Calculated properties

Task: estimate the RPBE//rev-vdW-DF2 result for adsorbed layer of C atoms on Ir(100) (slab cell with a surface area of 1.19 nm²) (remark: the surface itself rearranges; lies above a mixture of thinner and denser layers in rev-vdW-DF2).
Answer: adlayer formation energy per adsorbate at 8.4/nm², with gaseous CH$_4$ and H$_2$ as reference states 1.69 eV and adlayer formation energy per adsorbate at 11.8/nm², with gaseous CH$_4$ and H$_2$ as reference states 2.06 eV

Task: estimate the r²SCAN+rVV10//rev-vdW-DF2 result for Ni$_2$Al$_3$(10$\bar{1}$1) (Al termination) with an adlayer of N,N'-dimethylacetamidinate (1.21 nm² cell, Me-amd: N,N'-dimethylacetamidinate) (remark: not checked against measurements).
Answer: average formation energy per adsorbate at a coverage of 0.8 nm⁻², relative to gas-phase CH$_4$, NH$_3$ and H$_2$ 2.29 eV, average formation energy per adsorbate at a coverage of 1.7 nm⁻², relative to gas-phase CH$_4$, NH$_3$ and H$_2$ 2.34 eV, average formation energy per adsorbate at a coverage of 2.5 nm⁻², relative to gas-phase CH$_4$, NH$_3$ and H$_2$ 2.43 eV, average formation energy per adsorbate at a coverage of 3.3 nm⁻², relative to gas-phase CH$_4$, NH$_3$ and H$_2$ 2.69 eV and average formation energy per adsorbate at a coverage of 4.1 nm⁻², relative to gas-phase CH$_4$, NH$_3$ and H$_2$ 3.27 eV

Q: What does r²SCAN+rVV10//rev-vdW-DF2 give for the rhodium (100) surface with adsorbed BH (slab cell with a surface area of 1.16 nm²)?
A: The adlayer formation energy per adsorbate at 0.9/nm², with gaseous BH$_3$ and H$_2$ as reference states is -2.75 eV, the adlayer formation energy per adsorbate at 2.6/nm², with gaseous BH$_3$ and H$_2$ as reference states is -2.71 eV, the adlayer formation energy per adsorbate at 5.2/nm², with gaseous BH$_3$ and H$_2$ as reference states is -2.62 eV, the adlayer formation energy per adsorbate at 7.7/nm², with gaseous BH$_3$ and H$_2$ as reference states is -2.52 eV, the adlayer formation energy per adsorbate at 10.3/nm², with gaseous BH$_3$ and H$_2$ as reference states is -2.39 eV and the adlayer formation energy per adsorbate at 13.8/nm², with gaseous BH$_3$ and H$_2$ as reference states is -2.23 eV.

Task: estimate the r²SCAN+rVV10//rev-vdW-DF2 result for an adlayer of ZrCp on Al-terminated D023-ZrAl3(110) (slab cell with a surface area of 2.45 nm²) (remark: not checked against measurements).
Answer: E$_f$ per adsorbate at 3.7 nm⁻² (average, referenced to Zr(s), CH$_4$(g) and H$_2$(g)) 4.33 eV and E$_f$ per adsorbate at 4.1 nm⁻² (average, referenced to Zr(s), CH$_4$(g) and H$_2$(g)) 4.54 eV

Task: estimate the RPBE//rev-vdW-DF2 result for atomic O adlayer on Al-terminated NiAl(100) (slab cell with a surface area of 1.0 nm²) (remark: not checked against measurements; lies above a mixture of thinner and denser layers in rev-vdW-DF2).
Answer: ΔE$_f$ per adsorbate at 4.0 nm^-2 vs. O$_2$(g), mean -3.73 eV

Q: What does RPBE//rev-vdW-DF2 give for a NH overlayer on the Al/Cu-terminated η2-CuAl(001) surface, indexed with b < c < a (slab cell with a surface area of 1.23 nm²) (remark: not checked against measurements)?
A: The adlayer formation energy per adsorbate at 0.8/nm², with gaseous NH$_3$ and H$_2$ as reference states is 0.15 eV.